First-principles data

| Crystal | Case | Theory | Remark | Isotropic part of the ¹¹⁵In hyperfine interaction [MHz] | Anisotropic ¹¹⁵In hyperfine interaction constant b (A∥ = a + 2b) [MHz] |
|---|---|---|---|---|---|
| bixbyite In2O3 | Al_In-Al_In associate, charge +1, spin 1/2, on the In site with 6 O at a mean 2.18 Å and the In site with 6 O at a mean 2.19 Å, about C1 symmetry, nucleus: In with 6 O at 2.11 to 2.32 Å, 2.32 Å from the atom with the most spin | PBEsol on HSE06 geometries | the isotropic part lacks core polarization | -150 | -3.01 |
| InP | Au_In, charge +1, spin 3/2, about Td symmetry, nucleus: In with 4 P at 2.55 to 2.59 Å, 4.14 Å from the atom with the most spin, mean of 12 alike | r2SCAN on HSE06 geometries | the ground state is unsure; the isotropic part lacks core polarization; in a test radical the isotropic part was over 25% off the all-electron value | -12.9 | 2.70 |